DFT results

Q: What does optB88-vdW//r2SCAN+rVV10 give for tetrakis(tert-butoxo)hafnium adsorbed on a full inhibitor layer of butylphosphonic acid (bound by BuPO3H2 → PC4H10O3* + ½ H2; 5.4 per nm²), less one molecule per cell, on clean (110) surface of tungsten (1.48 nm² supercell) (remark: not checked against measurements; the reference layer relaxed to a lower form)?
A: The molecular adsorption energy (negative if bound) is -1.14 eV.

Q: What does LDA give for an α-PbO2-type TiO2 supercell of 8 formula units with 2 Ti replaced by Ga and another 1 by W (lowest-energy configuration found, zero stress) (remark: the same calculation in r2SCAN+rVV10 missed its lab check; these methods wrongly put other TiO2 phases below rutile; the α-PbO2-type cell's phonons weren't tested)?
A: The relative energy (rutile = 0) is -37.5 meV per formula unit.

Q: What does HSE06 give for O interstitial in amorphous In-Ga-Zn-O (In:Ga:Zn = 1:2:1) (at a site where it rests at charge 0 as a peroxide ion, with O bonded to Zn at 2.00 Å, Zn at 2.03 Å, Zn at 2.14 Å, and O bonded to Ga at 2.03 Å) (remark: a learned potential made the glass; not checked against measurements, and a related check on crystals missed; one site in one model)?
A: The transition level ε(0/2-) measured from the VBM is 1.76 eV.

Task: estimate the r2SCAN with semicore states result for a Zn atom (bonded to 4 O at 1.89 to 2.22 Å) in amorphous InGaZnO4 (defect-free, quenched sample 8) (remark: such values missed their lab check; a learned potential made the glass).
Answer: C_Q (e²qQ/h) of ⁶⁷Zn 38.2 MHz